{"compound": "gaseous MnI(CO)", "system": "name: carbonyliodomanganese", "method": "ωB97M-V//ωB97X-D3(BJ)", "Mn 3d share of the orbital emptied by vertical ionization [%]": 46, "C 2p share of the orbital emptied by vertical ionization [%]": 29, "O 2p share of the orbital emptied by vertical ionization [%]": 16, "I 5p share of the orbital emptied by vertical ionization [%]": 5, "share of the orbital emptied by vertical ionization that lies outside the free atoms' occupied shells [%]": 4, "root-mean-square radius of the orbital emptied by vertical ionization [Å]": 1.7}
{"compound": "tin atom replacing oxygen in a free-standing SnO monolayer", "method": "dielectric-dependent range-separated hybrid r²SCAN", "remark": "the same atoms are lower as another defect; such values missed their lab check", "transition level above valence band (+1/0) [eV]": 2.15, "transition level below conduction band (+1/0) [eV]": 3.47, "transition level relative to the vacuum level (+1/0) [eV]": -4.90, "transition level above valence band (0/-1) [eV]": 3.08, "transition level below conduction band (0/-1) [eV]": 2.54, "transition level relative to the vacuum level (0/-1) [eV]": -3.97}
{"compound": "amorphous Si3N4 with 4.3 NH2 and 4.3 NH per nm²", "system": "reaction N-H* + Ti(NMe2)4 → N-Ti(NMe2)3* + HNMe2 (Ti(NMe2)4 = tetrakis(dimethylamido)titanium) at a full inhibitor layer of acetylacetone (enol) (bound by Hacac + NH2* → C5H7O2* + NH3; 3.4 per nm²), 1.16 nm² cell", "method": "rev-vdW-DF2//r²SCAN+rVV10", "remark": "not checked against measurements; from a constrained structure, not a true saddle; its edge-sharing tetrahedra may be unusually reactive; one patch of a glass that a learned potential made; the slab has a lower form", "transition-state energy (relative to the separated reactants) [eV]": 6.61, "activation barrier (from the adsorbed state) [eV]": 7.27, "shift of the transition-state energy by the inhibitor (inhibited less uninhibited surface, each at its best site) [eV]": 6.88}
{"compound": "gaseous SnHEt⁺", "system": "doublet, cation of: ethylhydridotin", "method": "ωB97X-D3(BJ)", "zero-point energy [eV]": 1.898}
{"compound": "the gas-phase dissociation SiHCl⁻ → SiH⁻ + Cl", "method": "ωB97M-V//ωB97X-D3(BJ)", "remark": "not checked against measurements", "dissociation energy at 0 K [eV]": 4.43}
{"compound": "(111) face of silicon whose topmost atoms each carry a single hydrogen atom", "system": "F atom (in CHF2; bonded to C; one of 2 alike) of reacted CF2 (turned into CHF2 (with H from the slab, on Si)), 0.87 nm⁻² coverage", "method": "r²SCAN on r²SCAN+rVV10 geometries", "remark": "other products may be lower", "Bader charge of F (ground state) [e]": -0.67, "Bader charge of F (with the core hole, counting its charge) [e]": 0.05, "adsorbate's gain of Bader electrons with the core hole (which overstates the charge transfer)": 0.25}
{"compound": "pentatitanium trisilicide", "space_group": "P6₃/mcm", "system": "Zn_Ti, most favorable crystallographically distinct site", "method": "RPBE on r²SCAN geometries", "remark": "not checked against measurements", "solution energy (against bulk Zn and bulk Ti) [eV]": 1.74}
{"compound": "bare amorphous InGaZnO4", "system": "reaction Hf(NMe2)3* → Hf(NMe2)2* + NMe2* (further dissociation; following Hf(NMe2)4 → Hf(NMe2)3* + NMe2*; the grafted Hf is bonded to two O of the surface), A = 1.16 nm² per surface cell", "method": "r²SCAN+rVV10", "remark": "one patch of a glass that a learned potential made; other bonds change too", "length of the new N-Ga bond in the product [Å]": 2.08}
{"compound": "Ru(0001) slab with an ordered (2×2) overlayer of O adatoms in threefold hcp positions (¼ monolayer)", "system": "C atom (bonded to H and 2 C) of intact adsorbed hexafluoroacetylacetone (enol), 0.99 nm⁻² coverage", "method": "RPBE ΔSCF on r²SCAN+rVV10 geometries", "remark": "not checked against measurements", "core-level C 1s binding-energy shift (relative to C bonded to H and 2 C in gaseous Hhfac, after adding the adsorbate-free surface's work function) [eV]": -2.44}
{"compound": "isolated neutral P–Fe diatomic system", "system": "lowest state found, impact parameter b = 0, vs. Ecm", "method": "scalar-relativistic ωB97M-V", "remark": "not checked against measurements", "distance of closest approach (at 1 eV) [Å]": 1.622, "distance of closest approach (at 3 eV) [Å]": 1.523, "distance of closest approach (at 10 eV) [Å]": 1.347, "distance of closest approach (at 30 eV) [Å]": 1.134, "distance of closest approach (at 100 eV) [Å]": 0.886, "distance of closest approach (at 300 eV) [Å]": 0.681}
{"compound": "amorphous Al₂O₃ bearing 7.2 OH groups per square nanometer", "system": "surface O atom (bonded to H and Al, and to B of the adsorbate; 0.1 Å below the adsorbate-free surface's top heavy atom) beside intact adsorbed BCl3, 0.90 nm⁻² coverage", "method": "r²SCAN ΔSCF on r²SCAN+rVV10 geometries", "remark": "its lab check passed, but had no case like this; one small patch, and a learned potential made the glass; the surface is metastable, as it has a lower form; a bond of the surface opens", "core-level O 1s binding energy (from the vacuum level of the adsorbate-free surface, calibrated to one measured line) [eV]": 538.84, "core-level O 1s binding-energy shift (relative to the substrate's own line) [eV]": 2.81, "initial-state part of the O 1s shift (relative to the substrate's own line) [eV]": 1.95, "final-state (screening) part of the O 1s shift (relative to the substrate's own line) [eV]": 0.86}
{"compound": "(111) surface of iridium with 25% of its fcc hollows occupied by oxygen in a 2×2 superstructure", "system": "surface Ir atom (bonded to 9 Ir, and to As of the adsorbate; 1.2 Å below the adsorbate-free surface's top heavy atom) beside intact adsorbed AsH3, 0.98 nm⁻² coverage", "method": "r²SCAN on r²SCAN+rVV10 geometries", "Bader charge of Ir (ground state) [e]": -0.14, "Bader charge of Ir (with the core hole, counting its charge) [e]": -0.28}
{"compound": "aluminum", "space_group": "Fm3̄m", "system": "isolated 0.69 nm thick (111) slab, conduction along [12̄1] at 300 K, 3 atomic planes thick", "method": "PBEsol on rescaled r²SCAN geometries", "remark": "not checked against measurements", "ballistic conductance per width (Fermi level shifted by -0.2 eV) [G₀/nm]": 10.5, "ballistic conductance per width (Fermi level shifted by -0.1 eV) [G₀/nm]": 10.3, "ballistic conductance per width (Fermi level shifted by +0.1 eV) [G₀/nm]": 11.7, "ballistic conductance per width (Fermi level shifted by +0.2 eV) [G₀/nm]": 12.0}
{"compound": "C", "space_group": "Fd-3m", "system": "Zr on C's site, neutral", "method": "r²SCAN + T-matrix and Boltzmann transport", "remark": "this method missed its lab check", "lattice thermal conductivity at 300 K (1e17 defects/cm³) [W/(m K)]": 2310, "lattice thermal conductivity at 300 K (1e18 defects/cm³) [W/(m K)]": 2110, "lattice thermal conductivity at 300 K (1e19 defects/cm³) [W/(m K)]": 1320, "lattice thermal conductivity at 300 K (1e20 defects/cm³) [W/(m K)]": 409}
{"compound": "amorphous Ga-Zn oxide (Ga:Zn = 1:5)", "system": "Zn atom (bonded to 4 O at 1.90 to 2.04 Å), defect-free, quenched sample 1", "method": "r²SCAN with semicore states", "remark": "such values missed their lab check; a learned potential made the glass", "quadrupole coupling C_Q of ⁶⁷Zn [MHz]": -20.4}
{"compound": "amorphous TiO2 with 4.1 OH per nm²", "system": "reaction O-H* + Ru(dmpd)2 → O-Ru(dmpd)* + Hdmpd (Ru(dmpd)2 = bis(2,4-dimethylpentadienyl)ruthenium), 1.46 nm² cell", "method": "optB88-vdW//r²SCAN+rVV10", "remark": "not checked against measurements; one patch of a glass that a learned potential made", "reaction energy (from the separated reactants to the adsorbed products) [eV]": -1.72, "reaction energy (from the separated reactants to the separated products) [eV]": 0.23, "desorption energy of the gaseous product [eV]": 1.96}